Calculated properties

N_O defect in a-In-Ga-O (In/Ga = 2/1), at an O site originally bonded to Ga at 1.85 Å, In at 2.17 Å, In at 2.18 Å, Ga at 2.23 Å, Fermi level at the conduction band minimum, against ½N2 and ½O2
functional: HSE06 hybrid DFT
remark: a learned potential made the glass; not checked against measurements, and a related check on crystals missed; a single hole may be bound too weakly; one site in one model
formation energy (charge 0): 4.72 eV

Co(CO)/Si-terminated CoSi2(111) with an O precoverage of 8.1 nm⁻², 1.12 nm² cell
functional: r²SCAN+rVV10//rev-vdW-DF2
remark: the same calculation in rev-vdW-DF2 missed its lab check on clean surfaces; the surface itself rearranges; the layer rearranges into a lower form than its reference; an adsorbed state may be short-lived; the layer has a lower arrangement that the search missed; the search may have missed a lower arrangement of the layer; may include a further rebuilding of the surface
formation energy (against Co(s), CH4(g), H2O(g) and H2(g)): 1.07 eV
change in adsorption energy from the clean surface (positive if weaker): 0.23 eV

NH2NH on CH2CHCH2-precovered Rh(111) (3.0 CH2CHCH2/nm²), 1.01 nm² cell
functional: r²SCAN+rVV10//rev-vdW-DF2
remark: the same calculation in rev-vdW-DF2 missed its lab check on clean surfaces; the slab's lower magnetic state isn't used
formation energy (against NH3(g) and H2(g)): 0.87 eV
change in adsorption energy from the clean surface (positive if weaker): 0.45 eV

molecular N2 at an interstitial site in a-In2O3, at a site beside a void where it rests at charge 0 as an N2 molecule, with N bonded to no metal, and N bonded to no metal, Fermi level at the conduction band minimum, against N2 gas
functional: HISS
remark: a learned potential made the glass; not checked against measurements; without dispersion; one site in one model
formation energy (charge 0): 1.09 eV